Calculated properties

NiAgSn8 [C222] by DFT-PBEsol => density of electronic states g(E) within roughly 0.2 eV on either side of the Fermi level 0.409 states/eV per atom
barium manganese silicide BaMn2Si2 [I4/mmm, no. 139] by optB86b-vdW => density of electronic states g(E) within roughly 0.2 eV on either side of the Fermi level 0.803 states/eV per atom, maximum atom-resolved spin moment 2.482 μ_B
ZnGeSe [P3m1, no. 156] by DFT-PBEsol => density of electronic states g(E) within roughly 0.2 eV on either side of the Fermi level 0.326 states/eV per atom, average band velocity magnitude at EF 8.334 10⁵ m/s, G_VRH 33.15 GPa, E_VRH 85.33 GPa, elastic tensor component C11 107.6 GPa, elastic tensor component C12 31.10 GPa
Ir2Ni intermetallic [P-3m1, no. 164], +1.5% biaxial strain in the (11-20) plane by hybrid DFT (HSE06) => density of electronic states g(E) within roughly 0.2 eV on either side of the Fermi level 0.735 states/eV per atom, average band velocity magnitude at EF 6.115 10⁵ m/s, energy relative to the unstrained structure 12.44 meV/atom, mean in-plane stress (negative in compression) 9.831 GPa
Sc4SnPTe2 [P2/m] by DFT (r2SCAN) => density of electronic states g(E) within roughly 0.2 eV on either side of the Fermi level 0.378 states/eV per atom
Pd2CdAuZn intermetallic [Cmcm, no. 63] by hybrid DFT (HSE06) => density of electronic states g(E) within roughly 0.2 eV on either side of the Fermi level 0.235 states/eV per atom
CsCl-type TiCo by WC => density of electronic states g(E) within roughly 0.2 eV on either side of the Fermi level 1.062 states/eV per atom, average band velocity magnitude at EF 3.178 10⁵ m/s, spin polarisation of the electronic states near the Fermi level 24.55 %, maximum atom-resolved spin moment 0.880 μ_B
PtRuCu2Al6 [P3m1] by DFT-PBEsol => density of electronic states g(E) within roughly 0.2 eV on either side of the Fermi level 0.264 states/eV per atom